{"formula": "the gas-phase dissociative electron attachment e⁻ + InH2(OEt) → InH(OEt)⁻ + H", "xc": "CCSD(T)//ωB97X-D3(BJ)", "remark": "not checked against measurements", "thermodynamic threshold energy at 0 K [eV]": 1.05}
{"formula": "gas-phase dissociative electron attachment e⁻ + MeNHNH2 → CH3NNH2⁻ + H", "case": "parent molecule: methylhydrazine", "xc": "r²SCAN-D4//ωB97X-D3(BJ)", "remark": "not checked against measurements", "thermodynamic threshold energy at 0 K [eV]": 3.27}
{"formula": "dissociative electron attachment to gas-phase OsI2 yielding I⁻ and OsI", "xc": "PBE0-D3(BJ)//ωB97X-D3(BJ)", "remark": "not checked against measurements; includes a large, rough spin-orbit shift", "thermodynamic threshold energy at 0 K [eV]": 0.10}
{"formula": "the gas-phase dissociative electron attachment e⁻ + MoF(OH) → Mo(OH)⁻ + F", "xc": "B2GP-PLYP-D3(BJ)//ωB97X-D3(BJ)", "remark": "not checked against measurements", "thermodynamic threshold energy at 0 K [eV]": 4.79}
{"formula": "the gas-phase dissociative electron attachment e⁻ + Ta(NtBu)(NMe2) → Ta(NMe2)⁻ + NtBu", "xc": "r²SCAN-D4//ωB97X-D3(BJ)", "remark": "not checked against measurements", "thermodynamic threshold energy at 0 K [eV]": 5.56}
{"formula": "gas-phase ion-pair formation e⁻ + In(CH2Ph)Cl2 → InCl2⁻ + CH2Ph⁺ + e⁻", "xc": "ωB97M-V//ωB97X-D3(BJ)", "remark": "not checked against measurements", "thermodynamic threshold energy at 0 K [eV]": 6.03}
{"formula": "the gas-phase ion-pair formation e⁻ + YCl2(SH) → YCl(SH)⁺ + Cl⁻ + e⁻", "xc": "CCSD(T)//ωB97X-D3(BJ)", "remark": "not checked against measurements", "thermodynamic threshold energy at 0 K [eV]": 8.27}
{"formula": "gas-phase electron-impact dissociative ionization GeCl3Br + e⁻ → Cl⁺ + GeCl2Br + 2e⁻", "xc": "r²SCAN-D4//ωB97X-D3(BJ)", "remark": "not checked against measurements", "thermodynamic threshold energy at 0 K [eV]": 16.66}
{"formula": "gas-phase dissociative electron attachment e⁻ + Mn(MeCp)(CO)3 → Mn(CO)3⁻ + MeCp", "xc": "ωB97M-V//ωB97X-D3(BJ)", "remark": "not checked against measurements; the double hybrid and the other functionals disagree; a ground state's spin is unsure; spin-contaminated", "thermodynamic threshold energy at 0 K [eV]": 3.54}
{"formula": "gas-phase ion-pair formation e⁻ + Ta(NtBu)H3 → TaH3⁻ + NtBu⁺ (rearranged) + e⁻", "xc": "B2GP-PLYP-D3(BJ)//ωB97X-D3(BJ)", "remark": "not checked against measurements", "thermodynamic threshold energy at 0 K [eV]": 12.24}
{"formula": "the gas-phase dissociative electron attachment e⁻ + MoCp2 → MoCp⁻ + Cp", "xc": "ωB97M-V//ωB97X-D3(BJ)", "remark": "not checked against measurements", "thermodynamic threshold energy at 0 K [eV]": 4.49}
{"formula": "gas-phase dissociative ionization e⁻ + MgMeCl → MgMe⁺ + Cl + 2 e⁻", "xc": "CCSD(T)//ωB97X-D3(BJ)", "remark": "not checked against measurements", "thermodynamic threshold energy at 0 K [eV]": 11.50}
{"formula": "dissociative electron attachment to gas-phase SiOClBr yielding Br⁻ and SiOCl", "xc": "r²SCAN-D4//ωB97X-D3(BJ)", "remark": "not checked against measurements", "thermodynamic threshold energy at 0 K [eV]": 0.24}
{"formula": "the gas-phase dissociative electron attachment e⁻ + ZrH2F → ZrH2⁻ + F", "xc": "PBE0-D3(BJ)//ωB97X-D3(BJ)", "remark": "not checked against measurements", "thermodynamic threshold energy at 0 K [eV]": 6.13}
{"formula": "the gas-phase dissociative ionization e⁻ + RhCl → Rh + Cl⁺ + 2 e⁻", "xc": "CCSD(T)//ωB97X-D3(BJ)", "remark": "not checked against measurements; a ground state's spin is unsure; an atom's spin-orbit lowering may be too small", "thermodynamic threshold energy at 0 K [eV]": 16.37}
{"formula": "gas-phase EI fragmentation pathway TiF4(NH3) + e⁻ → [TiF4]⁺ + NH3 + 2e⁻", "xc": "r²SCAN-D4//ωB97X-D3(BJ)", "remark": "not checked against measurements", "thermodynamic threshold energy at 0 K [eV]": 15.08}